Calculated properties

Within optB86b-vdW, Ta2TiZrSi2 (space group I4mm) (remark: doubtful: it includes the strain energy of another functional's geometry) is found to have a mixing energy relative to ZrTaSi and TiTaSi in the I4/mmm structure of 16.14 meV/atom.
Ta4Ti3ZrSi4 (space group Amm2) was studied in optB86b-vdW (remark: doubtful: it includes the strain energy of another functional's geometry), where its mixing energy relative to ZrTaSi and TiTaSi in the I4/mmm structure equals 14.24 meV/atom.